HSE06-D3(BJ)//r2SCAN+rVV10 with a CCSD(T) cluster correction gives the etch step (*O)3Si(NH2) + HCl(g) → (*O)3SiCl + NH3(g) (HCl replacing NH2) on α-cristobalite SiO2(101) surface with 4.9 NH2 groups per nm² (cell area 1.63 nm²) (remark: r2SCAN+rVV10 missed its lab check on barriers; a higher saddle may lie on the way; a lower path may exist; a proton is already shared or passed in the adsorbed state; the saddle covers only a later part of the step; the surface is metastable, as it has a lower form) an activation barrier (from the adsorbed state) of 1.13 eV. HSE06-D3(BJ)//r2SCAN+rVV10 with a ωB97M-V cluster correction predicts that the reaction H* + H* → H2(g) (recombinative desorption) at the two atoms of the upper terrace's last dimer (Si-H and Ge-H) on stepped H-covered Si(001)-(2×1) with SB steps of the rebonded type (4.73 nm² supercell) (remark: r2SCAN+rVV10 missed its lab check on barriers) has an activation barrier of 2.44 eV and a reverse barrier (from the adsorbed products) of 0.58 eV.